At the r2SCAN+rVV10 level, a cluster of 5 manganese atoms on the ruthenium (0001) surface with a quarter monolayer of oxygen ordered (2×2) in hcp hollow sites (most stable structure that is 3D or stands on the surface) (remark: the slab's magnetism may be an artefact) shows a smallest Mn-Mn separation within the cluster of 2.49 Å, a d_min to surface O of 1.91 Å, a Q_Bader of the cluster of 2.26 e, a cluster-projected net spin moment, Hirshfeld scheme of 5.1 Bohr magnetons and a metal–support adhesion energy of the whole cluster, with the free cluster held in its adsorbed shape (positive if bound) of 10.62 eV.